Computed values

ωB97M-V/SMD//B3LYP-D4 run on the second transition state in the aqueous cleavage of the Ti-O bond of Ti(OH)3-OTi(OH)3 (a cluster model of TiO2) by NH2OH (by its O), 3 further explicit waters, etchant at 1 mol/L, a path on which the metal first binds the new group; at this point: Ti-O breaks finished: Ti-O Wiberg bond order (bond to the leaving group) = 0.07, intrinsic atomic orbital charge on the central Ti = 1.37 e, intrinsic atomic orbital charge on the leaving O = -0.73 e
ωB97M-V/SMD//B3LYP-D4 run on the first transition state in the aqueous cleavage of the Ti-O bond of TiF3-OTi(OH)3 (a cluster model of TiO2) by HCl, 3 further explicit waters, etchant at 1 mol/L, its parts already together, a path on which the metal first binds the new group; at this point: Ti-Cl forms finished: Ti-O Wiberg bond order (bond to the leaving group) = 0.93, Ti-Cl Wiberg bond order (forming bond) = 0.15